the reaction CH<sub>3</sub>NC(CH<sub>3</sub>)NCH<sub>2</sub>* + O* → CH<sub>3</sub>NC(CH<sub>3</sub>)NCH* + OH* on the Ru(10-11) surface was studied in RPBE//rev-vdW-DF2 (remark: not checked against measurements), where its reaction energy for separately adsorbed reactants and products equals 0.06 eV.
The band of the rock of NH2 bonded to two Hf (4 modes per cell) on aminated monoclinic HfO2(001), with 3.8 bridging NH2 and 3.8 bridging OH per nm² (1.1 nm² cell) was studied in DFT (PBEsol) (remark: not checked against measurements; rough, from few k-points), where its infrared band strength per cell, summed over the two in-plane axes equals 95 km/mol.
Within r²SCAN+rVV10, an isolated slab with 12 metal-atom layers built from bulk ferroelectric Pca21 Hf<sub>0.5</sub>Zr<sub>0.5</sub>O<sub>2</sub> in the (011) orientation (polar axis c, Hf and Zr in alternate planes, with 1 × (F⁻ added on the positive face and O replaced by F on the negative face) per 37 Å² cell) (remark: not checked against measurements) is found to have a mean nearest-neighbor cation–anion distance in cation layer 7 from the polarization's positive face of 2.140 Å, a mean nearest-neighbor cation–anion distance in cation layer 8 from the polarization's positive face of 2.140 Å, a mean nearest-neighbor cation–anion distance in cation layer 9 from the polarization's positive face of 2.139 Å, a mean nearest-neighbor cation–anion distance in cation layer 10 from the polarization's positive face of 2.137 Å, a mean nearest-neighbor cation–anion distance in cation layer 11 from the polarization's positive face of 2.142 Å and a mean nearest-neighbor cation–anion distance in cation layer 12 from the polarization's positive face of 2.080 Å.
Within HSE06 on r²SCAN geometries, an O atom (bonded to 3 Ga; 2.59 Å from the defect) at an O vacancy (charge 0; the missing O was bonded to 3 Ga; nearest metals Ga at 1.5 Å, Ga at 1.7 Å, Ga at 2.2 Å, Ga at 3.3 Å and Ga at 3.5 Å) in amorphous-phase Ga<sub>2</sub>O<sub>3</sub> (remark: such values missed their lab check; a learned potential made the glass) is found to have a ¹⁷O NMR quadrupolar coupling parameter C_Q of 5.73 MHz.